hybrid DFT (HSE06) predicts that Si on Al's site next to Zn on Al's site in α-Al2O3 in R-3c (charge -1, spin 1/2, about C1 symmetry, nucleus: O with 1 Si at 1.74 Å and 3 Al at 1.89 to 2.08 Å, 1.74 Å from the atom with the most spin) (remark: this charge is never the stable one; the sign means little, as η is near 1) has a CQ(¹⁷O) of -3.01 MHz and a quadrupole asymmetry parameter of 0.90.

RPBE//r2SCAN+rVV10 predicts that the etch step (*O)3Si(NH2) + HF(g) + H2O(g) → (*O)3SiF + H2O(g) + NH3(g) (HF replacing NH2, with H2O as the proton's relay) on hydroxylated α-cristobalite SiO2(101) (4.9 OH/nm², single silanols) (1.63 nm² surface cell) (remark: not checked against measurements; a proton is already shared or passed in the adsorbed state; other bonds change too) has a co-adsorption energy of the two reactant molecules (negative if bound) of -0.99 eV.

r2SCAN+rVV10 gives the reaction Zr(NMe2)4 → Zr(NMe2)3* + NMe2* (dissociative adsorption) on anatase TiO2(101), bare (1.16 nm² supercell) (remark: crowded by its periodic images; the saddle covers only a later part of the step; so low a frequency is only rough) a lower bound on the imaginary barrier frequency ω‡ of 27 1/cm.

ωB97M-V//ωB97X-D3(BJ) gives the homogeneous gas-phase protolytic reaction between Sn(CH3O)3Cl and CH3OH producing Sn(CH3O)4 and HCl (remark: this method missed its lab check on activation energies; the saddle lies below the separated products) an enthalpic barrier at 298 K from infinitely separated reactants along the singlet reaction path of 38.1 kJ mol⁻¹.